First-principles data

Formula & Symmetry & Case & Theory & DOS near E$_{F}$ (about ±0.2 eV) [states/eV per atom] \\
\hline
Ta$_{2}$SiC & No. 194 & on the lattice of Ta2GaC & r2SCAN meta-GGA & 0.492 \\